Compound	Space group	Method	Result
CoPd₃	Imm2	r2SCAN	nearest-neighbour bond length d(Co–Pd) 2.63 Å
CaMgAuAl	Cmc2₁	r2SCAN	nearest-neighbour bond length d(Au–Al) 2.66 Å; nearest-neighbour bond length d(Mg–Au) 2.70 Å; nearest-neighbour bond length d(Ca–Au) 2.97 Å
Na₃Y₃IrO₈	R3̄m	r2SCAN	nearest-neighbour bond length d(Ir–O) 2.07 Å; nearest-neighbour bond length d(Y–O) 2.24 Å; nearest-neighbour bond length d(Na–O) 2.46 Å
SrPd₃As₂	C2/m	r2SCAN	nearest-neighbour bond length d(Pd–As) 2.43 Å; nearest-neighbour bond length d(Sr–As) 3.12 Å; nearest-neighbour bond length d(Sr–Pd) 3.15 Å